Calculated properties

HSE06 gives CaS3 [Aea2, #41] a calculated band gap of 1.91 eV.